## Al4ZnCdO8 (space group R3m, no. 160)
r2SCAN+rVV10 results
formation energy: -2.73 eV per atom

## InCu5 (space group C2/m, no. 12)
DFT-PBEsol results
formation energy: 0.03 eV per atom

## In5AlN6 (space group P-4m2)
DFT-PBEsol results
formation energy: -0.20 eV per atom

## Sn2Pb3Se4Te (space group R3m, no. 160)
PET-MAD-S 1.6 (machine-learned potential) results
formation energy: -0.54 eV per atom

## VP2 (space group C2/m)
hybrid DFT (HSE06) results
formation energy: -0.74 eV per atom

## PtRu3La2 (space group R-3m, no. 166)
SevenNet-l3i5 (machine-learned potential) results
formation energy: -0.40 eV per atom

## Ga2Au2ScY (space group P-3m1, no. 164)
DFT-PBEsol results
formation energy: -0.83 eV per atom

## La2Al3Ge (space group Pmm2)
DFT (r2SCAN) results
formation energy: -0.68 eV per atom